We ran r²SCAN on the (111) surface of Gd2Ti2O7 (gadolinium titanate) (No. 227) and found that its surface formation energy is 1.25 J m-2. We ran r²SCAN on LaIr3B2(11-21) (No. 191) and found that its surface formation energy is 1.69 J m-2.